Computed values

Crystal & Space group & System & Theory & Remark & Result & experiment \\
\hline
Li7 O6 Ta1 & R3, rhombohedral & +1.5% shear, axes [11$\bar{2}$0] and [1$\bar{1}$00] & PBEsol & - & direction-averaged hole mass m$_{h}$ (harmonic mean) 1.147 m_e; strain energy 0.326 meV/atom; shearing stress 0.759 GPa & - \\
Cu1 La3 O6 & P2/m, monoclinic & - & vdW-DF2 & - & direction-averaged hole mass m$_{h}$ (harmonic mean) 2.979 m_e & - \\
At2 Ge1 & P6$_{3}$mc, hexagonal & - & PBEsol & - & direction-averaged hole mass m$_{h}$ (harmonic mean) 1.125 m_e & - \\
mercurous iodide (HgI) & I4/mmm, tetragonal & pressurized to 2 GPa & LDA & - & direction-averaged hole mass m$_{h}$ (harmonic mean) 0.374 m_e & - \\
Ca1 Cl4 Ge1 & C2/m, monoclinic & - & rev-vdW-DF2 & - & direction-averaged hole mass m$_{h}$ (harmonic mean) 1.181 m_e & - \\
C20H8S2 & P21/c & at 2 GPa & SCC-DFTB+LJ (tight binding) & doubtful & direction-averaged hole mass m$_{h}$ (harmonic mean) 6.051 m_e & - \\
Cd4 O8 Si1 Sn1 & P3m1, trigonal & - & BLYP+D3 & - & direction-averaged hole mass m$_{h}$ (harmonic mean) 1.639 m_e & - \\
CO2 & P42/mnm & at 1.5 GPa & r²SCAN+D3(BJ) & doubtful: two programs disagree under rVV10 & direction-averaged hole mass m$_{h}$ (harmonic mean) 2.601 m_e & - \\
Ag3 Hf1 Na1 Te4 & P$\bar{4}$3m, cubic & - & r2SCAN & - & direction-averaged hole mass m$_{h}$ (harmonic mean) 0.509 m_e & - \\
TiSn3S7Se & R3m & +1% uniaxial strain along [0001] & r2SCAN & doubtful & direction-averaged hole mass m$_{h}$ (harmonic mean) 1.006 m_e & - \\
Bi4S2TeSeCl4 & Cm & - & rev-vdW-DF2 & - & direction-averaged hole mass m$_{h}$ (harmonic mean) 1.094 m_e & - \\
Pb3CdS4 & Imma & - & PBEsol & - & direction-averaged hole mass m$_{h}$ (harmonic mean) 0.214 m_e; energy difference ΔE with respect to the P4/mmm ordered configuration -11.45 meV/atom & - \\
O8 Pb5 Sn3 & Cm, monoclinic & - & r2SCAN & doubtful & direction-averaged hole mass m$_{h}$ (harmonic mean) 2.632 m_e & - \\
Ag1 Bi1 Cu1 K4 Sb1 & Cm, monoclinic & +0.5% [001] uniaxial strain & EV93 & - & direction-averaged hole mass m$_{h}$ (harmonic mean) 1.557 m_e & - \\
Cs2TlCl5 & I4mm & - & HLE16 & - & direction-averaged hole mass m$_{h}$ (harmonic mean) 3.542 m_e & - \\
Cr1 Rb1 Te2 & C2/c, monoclinic & - & r2SCAN & - & direction-averaged hole mass m$_{h}$ (harmonic mean) 2.417 m_e; maximum spin magnetic moment on a single atom 3.097 μB & - \\
Br2 Pb2 Se1 & R$\bar{3}$m, rhombohedral & uniaxially strained by -3.6% along [1$\bar{1}$00], zero transverse strain & r²SCAN+rVV10 & - & direction-averaged hole mass m$_{h}$ (harmonic mean) 0.440 m_e; strain energy 6.957 meV/atom; uniaxial tensile stress (negative in compression) -1.900 GPa & - \\
Br1 Cl1 O2 Tl2 & Pmm2, orthorhombic & - & HSE06+D3 & doubtful & direction-averaged hole mass m$_{h}$ (harmonic mean) 1.065 m_e & - \\
Al5 As2 Sb3 & C2, monoclinic & - & r2SCAN & - & direction-averaged hole mass m$_{h}$ (harmonic mean) 0.274 m_e; G$_{Hill}$ 36.86 GPa; Young's modulus (Voigt–Reuss–Hill average) 92.53 GPa; isotropic Poisson ratio (VRH) 0.255; calculated Vickers hardness (empirical relation) 5.566 GPa & - \\
Ag2 S4 Si1 Zn1 & Pc, monoclinic & - & N12 & - & direction-averaged hole mass m$_{h}$ (harmonic mean) 0.980 m_e & - \\
Al3 Ga5 S3 Se5 & P3m1, trigonal & - & LDA & - & direction-averaged hole mass m$_{h}$ (harmonic mean) 0.547 m_e & - \\
C$_{2}$H$_{9}$N$_{11}$O$_{8}$ & C2/c, monoclinic & pressurized to 1 GPa & rVV10 & doubtful: two programs disagree under rVV10 & direction-averaged hole mass m$_{h}$ (harmonic mean) 4.782 m_e & - \\
C24H18NPS & P-1 & at 2 GPa & rVV10 & - & direction-averaged hole mass m$_{h}$ (harmonic mean) 3.566 m_e & - \\
InAl4P4Sb & R3m & +1% biaxial strain in the (0001) plane & r²SCAN-L & - & direction-averaged hole mass m$_{h}$ (harmonic mean) 0.307 m_e; strain energy 2.175 meV/atom; ⟨σ$_{∥}$⟩ (tension positive) 1.558 GPa & - \\
F2 Fr3 H1 & P$\bar{3}$m1, trigonal & - & r²SCAN+SOC & doubtful & direction-averaged hole mass m$_{h}$ (harmonic mean) 8.181 m_e & - \\
Hg4 S1 Se3 & Cm, monoclinic & - & MVS & - & direction-averaged hole mass m$_{h}$ (harmonic mean) 0.718 m_e; median of the optical transition energies 5.106 eV & - \\
pyrochlore Sc2Si2O7 & Fd-3m & - & PBEsol & - & direction-averaged hole mass m$_{h}$ (harmonic mean) 1.370 m_e & - \\
Hf3 S8 Ti1 & R$\bar{3}$m, rhombohedral & - & r²SCAN+SOC & - & direction-averaged hole mass m$_{h}$ (harmonic mean) 0.340 m_e & - \\
chalcopyrite zinc silicon phosphide & - & - & LDA & - & direction-averaged hole mass m$_{h}$ (harmonic mean) 0.268 m_e & hole mass = 0.4 m_e (300 K, Hall effect) \\
Ag5 Cl1 Te2 & C2/m, monoclinic & keeping the Ag$_{5}$Se$_{2}$Cl lattice & mTASK & - & direction-averaged hole mass m$_{h}$ (harmonic mean) 0.445 m_e & - \\
Al1 K1 O4 Si1 & I$\bar{4}$, tetragonal & -0.5% biaxial strain parallel to (001) & optB88-vdW & - & direction-averaged hole mass m$_{h}$ (harmonic mean) 2.318 m_e & - \\
Zn3Se2Te & I-4m2 & +3% uniaxial strain along [100] & MN15-L & - & direction-averaged hole mass m$_{h}$ (harmonic mean) 0.288 m_e; median of the optical transition energies 5.404 eV & - \\